Simulation summary

Within DFT (r2SCAN), an orthorhombic LaO3Y(100) slab [Pnma] (top layer 2 O, then LaO) is found to have an E_surf of 1.1 J m-2.
The (110) surface of LiNO3·3H2O [Cmcm] (ending in half a plane of Li over 2 O) was studied in r2SCAN+rVV10, where its E_surf equals 0.3 J m-2.
a Mg4SeTe3(114) slab [P-4m2] (top layer Mg4SeTe3, then Mg4SeTe3) was studied in r2SCAN+rVV10, where its E_surf equals 0.5 J m-2.
an AgSe4Sn2Y(10-1) slab [P2/m] (top layer half a plane of AgSnSe2, then YSnSe2) was studied in r2SCAN+rVV10, where its E_surf equals 0.4 J m-2.
a hexagonal perovskite Ba3LaO9Ru2(0001) slab (top layer half a plane of La, then 3 O) was studied in DFT (r2SCAN), where its E_surf equals 1.1 J m-2.
a FeO11P3(010) slab [C2/c] (top layer O (out of PO3), then 2 O, 2 O (out of PO3), 2 P, half a plane of O, 2 O, PO (out of PO3), 2 O, 2 Fe, 2 O, 2 O, PO2 (out of PO3) and 2 P) was studied in r2SCAN+U, where its E_surf equals 0.5 J m-2.
a S3Sb16Se21(-112) slab [P-1] (top layer Se3S, then Sb8Se6) was studied in r2SCAN+rVV10, where its E_surf equals 0.3 J m-2.
Within DFT (r2SCAN), a Cd3MgO4(100) slab [P-43m] (top layer half a plane of Cd, then 2 O) is found to have an E_surf of 1.5 J m-2.
Within DFT (r2SCAN), an ORuZr3(001) slab [Cmcm] (top layer half a plane of O, then Zr) is found to have an E_surf of 1.7 J m-2.
a NiO10Te2V2(101) slab [P-1] (top layer half a plane of Te, then O) was studied in r2SCAN+U, where its E_surf equals 0.6 J m-2.
a N3O9Tm(201) slab [P21/c] (top layer 2 O (out of 5 O), then O (out of TmNO2), NO (out of N2O), N (out of N2O), Tm (out of TmNO2), 2 O (out of 5 O), O, 3 O (out of 5 O), NO2 (out of TmNO2), NO (out of N2O), N (out of N2O), TmNO (out of TmNO2), 3 O (out of 5 O) and O) was studied in r2SCAN+rVV10, where its E_surf equals 0.3 J m-2.
Within r2SCAN+U, the (111) surface of Ca2VO4 [Pbam] (ending in 2 O over CaO) is found to have an E_surf of 0.8 J m-2.
The (10-11) surface of Zr9Mo4B [P63/mmc] (ending in half a plane of Mo over Zr) was studied in DFT (r2SCAN), where its E_surf equals 2.1 J m-2.
a Lu2O4Zn(001) slab [C2/m] (top layer O, then Lu) was studied in DFT (r2SCAN), where its E_surf equals 0.9 J m-2.
The (21-30) surface of RbNiBr3 [P63/mmc] (ending in half a plane of Ni over 2 Br) was studied in r2SCAN+U+rVV10, where its E_surf equals 0.4 J m-2.
Within DFT (r2SCAN), a LaO6RhSr3(10-11) slab [R-3c] (top layer half a plane of Rh, then O) is found to have an E_surf of 1.3 J m-2.
Within DFT (r2SCAN), an AlPd5Si(100) slab [P4/mmm] (top layer half a plane of Pd2Al, then Pd3Si) is found to have an E_surf of 1.7 J m-2.
Within DFT (r2SCAN), a TeZr(11-20) slab [P-6m2] (top layer half a plane of TeZr, then TeZr) is found to have an E_surf of 1.2 J m-2.
a Ga2La3Sn3(110) slab [Cmcm] (top layer Sn, then La) was studied in DFT (r2SCAN), where its E_surf equals 0.9 J m-2.
Within DFT (r2SCAN), a Dy5S7(101) slab [C2/m] (top layer S, then S, S and Dy) is found to have an E_surf of 0.7 J m-2.
Within DFT (r2SCAN), the (01-12) surface of Ba3In4O9 [R32] (ending in half a plane of BaO over O) is found to have an E_surf of 0.8 J m-2.
Within DFT (r2SCAN), an AgCuS(110) slab [Pnma] (top layer Ag, then Cu2S2) is found to have an E_surf of 0.3 J m-2.
a BN(0001) slab [P63/mmc] (top layer BN, then BN) was studied in r2SCAN+rVV10, where its E_surf equals 0.2 J m-2.
Within r2SCAN+rVV10, an In3S2Se2(201) slab [C2/m] (top layer half a plane of In, then Se) is found to have an E_surf of 0.3 J m-2.
Within DFT (r2SCAN), the (001) surface of Al2CS [I-42d] (ending in half a plane of Al over CS) is found to have an E_surf of 2.5 J m-2.
an AgAlSe4Zn2(101) slab [I-42m] (top layer half a plane of Ag, then Se) was studied in DFT (r2SCAN), where its E_surf equals 0.5 J m-2.
Within DFT (r2SCAN), a CuGd2RbS4(001) slab [Cmcm] (top layer half a plane of RbCuS, then S) is found to have an E_surf of 0.6 J m-2.
an IrNiPtTi(111) slab [Pmmm] (top layer IrNiPtTi, then IrNiPtTi) was studied in DFT (r2SCAN), where its E_surf equals 2.4 J m-2.
a K2Na3P3Si(100) slab [Pnma] (top layer K, then Na) was studied in r2SCAN+rVV10, where its E_surf equals 0.4 J m-2.
Within DFT (r2SCAN), a C6TaTi5(10-1) slab [C2/m] (top layer C6TaTi5, then C6TaTi5) is found to have an E_surf of 1.7 J m-2.
Within r2SCAN+rVV10, a Bi2S6Sr5Te2(0001) slab [P-3m1] (top layer Te, then Bi) is found to have an E_surf of 0.1 J m-2.
a Co3ScSi2(0001) slab [P6/mmm] (top layer half a plane of ScSi2, then 3 Co) was studied in DFT (r2SCAN), where its E_surf equals 2.9 J m-2.